{"formula": "MoPt9In2", "sg": "P4/mmm", "case": "Cu substituting for Pt (site 3 of 4), 1 out of 18", "xc": "r²SCAN+SOC", "substitution energy [eV]": 0.24}
{"formula": "anatase (TiO2)", "case": "Rh substituting for Ti, 1 out of 10", "xc": "DFT (PBEsol)", "substitution energy [eV]": 8.32}
{"formula": "Ti2Co3Ge", "sg": "P63/mmc", "case": "As substituting for Ge, 1 in 6", "xc": "r2SCAN meta-GGA", "substitution energy [eV]": -0.39}
{"formula": "PtPd2Ge4", "sg": "R-3m", "case": "Au substituting for Pt, 1 out of 4", "xc": "SevenNet-l3i5 (machine-learned potential)", "substitution energy [eV]": 0.96}